Task: estimate the GGA-PBE result for MnSiCO (Cm) (-1.5% biaxial strain in the (001) plane).
Answer: longest O bond length in the first coordination shell 1.765 Å and perpendicular strain ε_⊥ along the (001) normal 0.678 %

Q: What does GGA-PBEsol give for NbVO5 (Cm) (under 12 GPa)?
A: The longest O bond length in the first coordination shell is 2.151 Å and the change in cell volume is -6.947 %.

Q: What does GGA-PBE give for Cr3SiO8 (Pmmm) (+1.6% [001] uniaxial strain)?
A: The longest O bond length in the first coordination shell is 2.016 Å and the avg. transverse strain ε_T is -0.170 %.

Task: estimate the GGA-PBE result for Li2HfWO6 (C2) (+1.6% [001] uniaxial strain).
Answer: longest O bond length in the first coordination shell 2.161 Å and avg. transverse strain ε_T 0.070 %

Task: estimate the GGA-PBEsol result for ordered Hf0.25Zr0.75O2 (Pmm2) (-0.8% [010] uniaxial strain).
Answer: longest O bond length in the first coordination shell 2.589 Å and avg. transverse strain ε_T 0.277 %

Task: estimate the GGA-PBEsol result for Na6BiSbO8 (P2) (-3% equibiaxial strain in (100)).
Answer: longest O bond length in the first coordination shell 2.443 Å and perpendicular strain ε_⊥ along the (100) normal 1.546 %

Task: estimate the GGA-PBE result for Ta2NbAsO10 (Amm2) (+1.5% biaxial strain in the (001) plane).
Answer: longest O bond length in the first coordination shell 2.016 Å and perpendicular strain ε_⊥ along the (001) normal -0.935 %

Task: estimate the r²SCAN result for Pb3HfTi2O9 (Cmmm) (at 8 GPa).
Answer: longest O bond length in the first coordination shell 2.045 Å and change in cell volume -3.987 %